Calculated properties

compound, space group, method, nearest-neighbour bond length d(Tc–O) [Å], nearest-neighbour bond length d(Li–O) [Å]
triclinic lithium pertechnetate, P-1, r2SCAN, 1.69, 2.00